Computed values

compound & case & theory & remark & result \\
\hline
polar orthorhombic (space group No. 29) ZrO$_{2}$ with Y on 6.25% of cation sites, compensating V_O on 1.56% and uncompensated V_O on 1.56% of O sites & zero stress, single Zr$_{30}$Y$_{2}$O$_{62}$ SQS, single domain, axis 1 ∥ long axis, axis 3 ∥ P (fluorite reference) & r²SCAN+rVV10 & not checked against measurements & 33 component of the piezoelectric stress tensor e -1.61 C/m2; 31 component of the piezoelectric stress tensor e -0.91 C/m2; 32 component of the piezoelectric stress tensor e -1.61 C/m2; 15 component of the piezoelectric stress tensor e -0.10 C/m2; 24 component of the piezoelectric stress tensor e 0.76 C/m2 \\
yttrium-doped wurtzite Al$_{0.75}$Sc$_{0.25}$N (12.5% of cation sites) & single-domain, fully relaxed Al$_{30}$Sc$_{12}$Y$_{6}$N$_{48}$ supercell, one special quasi-random structure & r²SCAN+rVV10 & not checked against measurements & 33 component of the piezoelectric stress tensor e 2.57 C/m2; 31 component of the piezoelectric stress tensor e -0.77 C/m2; 15 component of the piezoelectric stress tensor e -0.29 C/m2; e31,f -2.38 C/m2 \\
scandium-doped wurtzite GaN (41.7% of cation sites) & (0001) monodomain film, in-plane biaxial strain +1%, a single quasi-random Ga$_{28}$Sc$_{20}$N$_{48}$ configuration & LDA & not checked against measurements & 33 component of the piezoelectric stress tensor e 2.60 C/m2; 31 component of the piezoelectric stress tensor e -0.59 C/m2; 15 component of the piezoelectric stress tensor e -0.21 C/m2; e31,f -2.63 C/m2 \\
Sc-doped polar orthorhombic ZrO$_{2}$ (Pca2₁) with Sc on 6.25% of cation sites and charge-compensating vacancies on 1.56% of O sites & ε$_{biax}$ = +3%, (001) film, one Zr$_{30}$Sc$_{2}$O$_{63}$ SQS, monodomain, axes: 1 long, 3 along P (P = 0 in fluorite) & PBEsol & not checked against measurements & 33 component of the piezoelectric stress tensor e -2.34 C/m2; 31 component of the piezoelectric stress tensor e -3.55 C/m2; 32 component of the piezoelectric stress tensor e -2.30 C/m2; 15 component of the piezoelectric stress tensor e -0.70 C/m2; 24 component of the piezoelectric stress tensor e 0.43 C/m2 \\
Zn and Mo co-doped wurtzite GaN (25% and 8.33% of cation sites, respectively) & single-domain, fully relaxed Ga$_{32}$Zn$_{12}$Mo$_{4}$N$_{48}$ supercell, one special quasi-random structure & HSE06 & not checked against measurements & 33 component of the piezoelectric stress tensor e 0.62 C/m2; 31 component of the piezoelectric stress tensor e -0.22 C/m2; 15 component of the piezoelectric stress tensor e -0.17 C/m2; e31,f -0.40 C/m2 \\
wurtzite AlN with substitutional Zn on 12.5% of cations, charge-compensated by N vacancies on 4.17% of the N sublattice & single-domain, fully relaxed Al$_{42}$Zn$_{6}$N$_{46}$ supercell, one special quasi-random structure & PBEsol & not checked against measurements & 33 component of the piezoelectric stress tensor e 1.51 C/m2; 31 component of the piezoelectric stress tensor e -0.58 C/m2; 15 component of the piezoelectric stress tensor e -0.34 C/m2; e31,f -1.06 C/m2 \\
Ca-doped polar orthorhombic Hf$_{0.5}$Zr$_{0.5}$O$_{2}$ (Pca2₁) with Ca on 3.12% of cation sites and charge-compensating vacancies on 1.56% of O sites & ε$_{biax}$ = +1%, (111) film, one Zr$_{16}$Hf$_{15}$CaO$_{63}$ SQS, monodomain, axes: 1 long, 3 along P (P = 0 in fluorite) & LDA & not checked against measurements & 33 component of the piezoelectric stress tensor e -1.31 C/m2; 31 component of the piezoelectric stress tensor e -0.97 C/m2; 32 component of the piezoelectric stress tensor e -1.47 C/m2; 15 component of the piezoelectric stress tensor e -0.14 C/m2; 24 component of the piezoelectric stress tensor e 0.75 C/m2 \\
polar o-ZrO$_{2}$ co-doped with cation-site Gd (3.12%) and anion-site F (1.56%) & zero stress, single Zr$_{31}$GdO$_{63}$F SQS, single domain, axis 1 ∥ long axis, axis 3 ∥ P (fluorite reference) & r²SCAN+rVV10 & not checked against measurements & 33 component of the piezoelectric stress tensor e -1.65 C/m2; 31 component of the piezoelectric stress tensor e -1.65 C/m2; 32 component of the piezoelectric stress tensor e -1.88 C/m2; 15 component of the piezoelectric stress tensor e -0.25 C/m2; 24 component of the piezoelectric stress tensor e 0.73 C/m2 \\
Sr-doped polar orthorhombic HfO$_{2}$ (Pca2₁) with Sr on 6.25% of cation sites and charge-compensating vacancies on 3.12% of O sites & ε$_{biax}$ = 0%, (111) film, one Hf$_{30}$Sr$_{2}$O$_{62}$ SQS, monodomain, axes: 1 long, 3 along P (P = 0 in fluorite) & r²SCAN+rVV10 & not checked against measurements & 33 component of the piezoelectric stress tensor e -1.39 C/m2; 31 component of the piezoelectric stress tensor e -1.33 C/m2; 32 component of the piezoelectric stress tensor e -1.65 C/m2; 15 component of the piezoelectric stress tensor e -0.28 C/m2; 24 component of the piezoelectric stress tensor e 0.47 C/m2 \\
Hf$_{0.5}$Zr$_{0.5}$O$_{2}$ in the polar orthorhombic Pca2_1 structure with La replacing 6.25% and Sc replacing 6.25% of the cations, charge-balanced by vacancies on 3.12% of the O sites & zero stress, single Hf$_{14}$Zr$_{14}$La$_{2}$Sc$_{2}$O$_{62}$ SQS, single domain, axis 1 ∥ long axis, axis 3 ∥ P (fluorite reference) & r²SCAN+rVV10 & not checked against measurements; the polar phase is strongly distorted & 33 component of the piezoelectric stress tensor e -0.57 C/m2; 31 component of the piezoelectric stress tensor e 0.27 C/m2; 32 component of the piezoelectric stress tensor e -0.94 C/m2; 15 component of the piezoelectric stress tensor e 0.24 C/m2; 24 component of the piezoelectric stress tensor e 0.80 C/m2 \\
vacancy-compensated HfO$_{2}$:Al (space group Pca21, 6.25 at.% Al on a cation basis, 1.56% of O sites empty, dopants filling neighboring cation planes ⊥ c in turn) & mechanically free, Hf$_{30}$Al$_{2}$O$_{63}$ cell, monodomain, long axis as 1, polarization as 3, sign of P taken from the fluorite reference & r²SCAN+rVV10 & not checked against measurements & 33 component of the piezoelectric stress tensor e -1.42 C/m2; 31 component of the piezoelectric stress tensor e -1.95 C/m2; 32 component of the piezoelectric stress tensor e -1.37 C/m2; 15 component of the piezoelectric stress tensor e -0.32 C/m2; 24 component of the piezoelectric stress tensor e 0.57 C/m2 \\
polar Pca2₁ phase of HfO$_{2}$ with 6.25 cat.% Y and 6.25 cat.% Nb & ε$_{biax}$ = 0%, (001) film, one Hf$_{28}$Y$_{2}$Nb$_{2}$O$_{64}$ SQS, monodomain, axes: 1 long, 3 along P (P = 0 in fluorite) & PBEsol & not checked against measurements & 33 component of the piezoelectric stress tensor e -1.38 C/m2; 31 component of the piezoelectric stress tensor e -1.67 C/m2; 32 component of the piezoelectric stress tensor e -1.46 C/m2; 15 component of the piezoelectric stress tensor e -0.24 C/m2; 24 component of the piezoelectric stress tensor e 0.73 C/m2 \\
Sc-doped polar orthorhombic HfO$_{2}$ (Pca2₁) with Sc on 18.8% of cation sites and charge-compensating vacancies on 4.69% of O sites & zero stress, single Hf$_{26}$Sc$_{6}$O$_{61}$ SQS, single domain, axis 1 ∥ long axis, axis 3 ∥ P (fluorite reference) & r²SCAN+rVV10 & not checked against measurements; the polar phase is strongly distorted; a more distorted form of the stress-free polar phase is lower; functionals disagree widely & 33 component of the piezoelectric stress tensor e 0.77 C/m2 \\
boron-doped wurtzite AlN (4.17% of cation sites) & (0001) monodomain film, in-plane biaxial strain +3%, a single quasi-random Al$_{46}$B$_{2}$N$_{48}$ configuration & LDA & not checked against measurements & 33 component of the piezoelectric stress tensor e 2.33 C/m2; 31 component of the piezoelectric stress tensor e -0.50 C/m2; 15 component of the piezoelectric stress tensor e -0.11 C/m2; e31,f -1.43 C/m2 \\
hexagonal wurtzite AlN with a cation-site Mg fraction of 2.08% and an anion-site O fraction of 2.08% & single-domain, fully relaxed Al$_{47}$MgN$_{47}$O supercell, one special quasi-random structure & r2SCAN & not checked against measurements & 33 component of the piezoelectric stress tensor e 1.48 C/m2; 31 component of the piezoelectric stress tensor e -0.58 C/m2; 15 component of the piezoelectric stress tensor e -0.30 C/m2; e31,f -1.00 C/m2 \\
polar orthorhombic Hf$_{0.5}$Zr$_{0.5}$O$_{2}$ (space group 29) with a cation-site C fraction of 6.25% & zero stress, single Hf$_{15}$Zr$_{15}$C$_{2}$O$_{64}$ SQS, single domain, axis 1 ∥ long axis, axis 3 ∥ P (fluorite reference) & r²SCAN+rVV10 & not checked against measurements & 33 component of the piezoelectric stress tensor e -0.78 C/m2; 31 component of the piezoelectric stress tensor e -1.24 C/m2; 32 component of the piezoelectric stress tensor e -1.17 C/m2; 15 component of the piezoelectric stress tensor e -0.19 C/m2; 24 component of the piezoelectric stress tensor e 0.51 C/m2 \\
Be-doped polar orthorhombic HfO$_{2}$ (Pca2₁) with Be on 6.25% of cation sites and charge-compensating vacancies on 3.12% of O sites & zero stress, single Hf$_{30}$Be$_{2}$O$_{62}$ SQS, single domain, axis 1 ∥ long axis, axis 3 ∥ P (fluorite reference) & r²SCAN+rVV10 & not checked against measurements & 33 component of the piezoelectric stress tensor e -1.17 C/m2; 31 component of the piezoelectric stress tensor e -1.31 C/m2; 32 component of the piezoelectric stress tensor e -1.23 C/m2; 15 component of the piezoelectric stress tensor e -0.01 C/m2; 24 component of the piezoelectric stress tensor e 0.71 C/m2 \\
Mg and W co-doped wurtzite AlN (37.5% and 12.5% of cation sites, respectively) & single-domain, fully relaxed Al$_{24}$Mg$_{18}$W$_{6}$N$_{48}$ supercell, one special quasi-random structure & HSE06 & not checked against measurements & 33 component of the piezoelectric stress tensor e 2.27 C/m2; 31 component of the piezoelectric stress tensor e -0.40 C/m2; 15 component of the piezoelectric stress tensor e -0.24 C/m2; e31,f -1.83 C/m2 \\
wurtzite AlN with Sc on 50% of the cation sites, with the dopants filling adjacent basal planes in turn & stress-free, Al24Sc24N48 cell, single domain & PBEsol & - & 33 component of the piezoelectric stress tensor e 1.93 C/m2; 31 component of the piezoelectric stress tensor e -0.58 C/m2; 15 component of the piezoelectric stress tensor e -0.31 C/m2; e31,f -1.86 C/m2 \\
Al-doped polar orthorhombic ZrO$_{2}$ (Pca2₁) with Al on 6.25% of cation sites and charge-compensating vacancies on 1.56% of O sites & ε$_{biax}$ = -3%, (001) film, one Zr$_{30}$Al$_{2}$O$_{63}$ SQS, monodomain, axes: 1 long, 3 along P (P = 0 in fluorite) & r²SCAN+rVV10 & not checked against measurements; functionals disagree widely & 33 component of the piezoelectric stress tensor e -0.28 C/m2 \\
polar o-HfO$_{2}$ co-doped with cation-site Ta (6.25%) and anion-site N (3.12%) & zero stress, single Hf$_{30}$Ta$_{2}$O$_{62}$N$_{2}$ SQS, single domain, axis 1 ∥ long axis, axis 3 ∥ P (fluorite reference) & LDA & not checked against measurements & 33 component of the piezoelectric stress tensor e -1.39 C/m2; 31 component of the piezoelectric stress tensor e -1.43 C/m2; 32 component of the piezoelectric stress tensor e -1.42 C/m2; 15 component of the piezoelectric stress tensor e -0.22 C/m2; 24 component of the piezoelectric stress tensor e 0.76 C/m2 \\
Sr and Sn co-doped wurtzite AlN (4.17% and 4.17% of cation sites, respectively) & single-domain, fully relaxed Al$_{44}$Sr$_{2}$Sn$_{2}$N$_{48}$ supercell, one special quasi-random structure & LDA & not checked against measurements & 33 component of the piezoelectric stress tensor e 1.67 C/m2; 31 component of the piezoelectric stress tensor e -0.61 C/m2; 15 component of the piezoelectric stress tensor e -0.42 C/m2; e31,f -1.17 C/m2 \\
Zn-doped polar orthorhombic ZrO$_{2}$ (Pca2₁) with Zn on 3.12% of cation sites and charge-compensating vacancies on 1.56% of O sites & ε$_{biax}$ = -2%, (001) film, one Zr$_{31}$ZnO$_{63}$ SQS, monodomain, axes: 1 long, 3 along P (P = 0 in fluorite) & LDA & not checked against measurements; functionals disagree widely & 33 component of the piezoelectric stress tensor e -1.15 C/m2 \\
Gd-doped polar orthorhombic HfO$_{2}$ (Pca2₁) with Gd on 12.5% of cation sites and charge-compensating vacancies on 3.12% of O sites & zero stress, single Hf$_{28}$Gd$_{4}$O$_{62}$ SQS, single domain, axis 1 ∥ long axis, axis 3 ∥ P (fluorite reference) & LDA & not checked against measurements & 33 component of the piezoelectric stress tensor e -0.88 C/m2; 31 component of the piezoelectric stress tensor e 0.11 C/m2; 32 component of the piezoelectric stress tensor e -1.00 C/m2; 15 component of the piezoelectric stress tensor e 0.32 C/m2; 24 component of the piezoelectric stress tensor e 0.78 C/m2 \\